crystal & space group & functional & mass per unit volume [g/cm³] & avg. NN distance r_NN [angstrom] & unit-cell parameter a [angstrom] & unit-cell edge length c [angstrom] & mean Li-site bond distance (CN = 12) [angstrom] \\
\hline
Li5Pt & P4/mmm, No. 123 & r²SCAN & 3.790 & 2.708 & 3.122 & 10.33 & 2.929 \\